Computed values

Task: estimate the RPBE on rescaled rev-vdW-DF2 geometries result for atomic B adsorbed on stepped Rh(211) (1.4 B/nm², most stable site) (remark: the same calculation in rev-vdW-DF2 missed its lab check on pure metals).
Answer: adsorption energy (B taken from gaseous BH3 minus 3/2 H2, negative if exothermic) -1.89 eV

Task: estimate the ωB97M-V//r²SCAN+rVV10 result for the reaction Sb2(g) → Sb2* (adsorption of a growth species) on InP(110) surface without adsorbates (1.47 nm² surface cell) (remark: not checked against measurements; its electronic state is in doubt).
Answer: adsorption energy (negative if bound) -1.71 eV

Task: estimate the RPBE-D3(0) on r²SCAN+rVV10 geometries result for one N2 molecule on free-standing monolayer h-BN with a 13-atom hole (the three rings about one B) whose 9 rim atoms each carry one H (remark: r2SCAN+rVV10 missed its lab check on the few such cases measured).
Answer: adsorption energy (in its physisorption well, negative if bound) -0.162 eV

Task: estimate the rev-vdW-DF2 result for atomic Cl on the Ti(0001) surface (1.9 Cl atoms/nm², most stable site) (remark: this method missed its lab check on pure metals; magnetic, but relaxed without spin).
Answer: adsorption energy (Cl taken from gaseous HCl minus ½ H2, negative if exothermic) -2.86 eV

Q: What does BEEF-vdW on rescaled rev-vdW-DF2 geometries give for atomic P on the Mo/Si-terminated tetragonal MoSi2(110) surface (1.9 P/nm², most stable site) (remark: the same calculation in rev-vdW-DF2 missed its lab check on pure metals)?
A: The adsorption energy (P taken from gaseous PH3 minus 3/2 H2, negative if exothermic) is -1.71 eV.

Q: What does rev-vdW-DF2 on r²SCAN+rVV10 geometries give for a single H2 molecule on freestanding single-layer 1H-MoS2 with a V_MoS6 vacancy complex (one Mo and all six neighbouring S removed) (remark: r2SCAN+rVV10 missed its lab check on the few such cases measured; the molecule can also react with the sheet)?
A: The adsorption energy (in its physisorption well, negative if bound) is -0.060 eV.

Task: estimate the r²SCAN+rVV10 on rescaled rev-vdW-DF2 geometries result for P/Nb(110) (1.6 P/nm², most stable site) (remark: the same calculation in rev-vdW-DF2 missed its lab check on pure metals).
Answer: adsorption energy (P taken from gaseous PH3 minus 3/2 H2, negative if exothermic) -2.35 eV

Task: estimate the rev-vdW-DF2 result for Cl/Ru(10-10) (1.4 Cl/nm², most stable site) (remark: this method missed its lab check on pure metals).
Answer: adsorption energy (Cl taken from gaseous HCl minus ½ H2, negative if exothermic) -1.73 eV

Task: estimate the BEEF-vdW on rescaled rev-vdW-DF2 geometries result for atomic Cl on the Co/Si-terminated CoSi2(110) surface (1.2 Cl atoms/nm², most stable site) (remark: the same calculation in rev-vdW-DF2 missed its lab check on pure metals).
Answer: adsorption energy (Cl taken from gaseous HCl minus ½ H2, negative if exothermic) -0.95 eV

Q: What does RPBE on rescaled rev-vdW-DF2 geometries give for the surface-bound F atom on a slab of Ti5Si3(0001) with Si and Ti in the top layer (2.1 F/nm², most stable site) (remark: the same calculation in rev-vdW-DF2 missed its lab check on pure metals; not fully relaxed)?
A: The adsorption energy (F taken from gaseous HF minus ½ H2, negative if exothermic) is -2.22 eV.

Task: estimate the RPBE on rescaled rev-vdW-DF2 geometries result for atomic B adsorbed on stepped Ir(211) (1.4 B/nm², most stable site) (remark: the same calculation in rev-vdW-DF2 missed its lab check on pure metals).
Answer: adsorption energy (B taken from gaseous BH3 minus 3/2 H2, negative if exothermic) -1.89 eV

Q: What does RPBE//r²SCAN+rVV10 give for the reaction As2(g) → As2* (adsorption of a growth species) on InSb(110) surface without adsorbates (1.80 nm² surface cell) (remark: not checked against measurements; includes a rearrangement of the surface)?
A: The adsorption energy (negative if bound) is -0.49 eV.

Q: What does BEEF-vdW on rescaled rev-vdW-DF2 geometries give for atomic B on the Al/Rh-terminated RhAl(110) surface (1.3 B atoms/nm², most stable site) (remark: the same calculation in rev-vdW-DF2 missed its lab check on pure metals)?
A: The adsorption energy (B taken from gaseous BH3 minus 3/2 H2, negative if exothermic) is -0.09 eV.

Task: estimate the HSE06-D3(BJ) on r²SCAN+rVV10 geometries result for one Ar atom on free-standing monolayer 1H-MoS2 with a hole of one ring (three Mo and three S columns) (remark: r2SCAN+rVV10 missed its lab check on the few such cases measured; the empty sheet may be in a higher spin state).
Answer: adsorption energy (in its physisorption well, negative if bound) -0.330 eV

Q: What does rev-vdW-DF2//r²SCAN+rVV10 give for the reaction Sb2(g) → Sb2* (adsorption of a growth species) on clean GaAs(001)-β2(2×4) (2.55 nm² cell) (remark: not checked against measurements)?
A: The adsorption energy (negative if bound) is -1.68 eV.

Q: What does r²SCAN+rVV10 give for one He atom on free-standing graphene with a 16-atom hole (four rings, fused as in pyrene) whose 10 rim atoms each carry one F (remark: r2SCAN+rVV10 missed its lab check on the few such cases measured)?
A: The adsorption energy (in its physisorption well, negative if bound) is -0.021 eV.